Computed values

Calculations on monoclinic NaMn2CrCl8 (P2/m, No. 10) with r2SCAN+U yield a N_v at 300 K of 1.5e+20 cm⁻³, a splitting between the top valence band and the next same-spin band of 0.15 eV and a magnitude of the VBM offset between spin channels of 0.72 eV. Calculations on cubic CuPd5Te8 (F-43m, No. 216) with r2SCAN+rVV10 yield a calculated electronic band gap E_g with SOC included of 0.00 eV.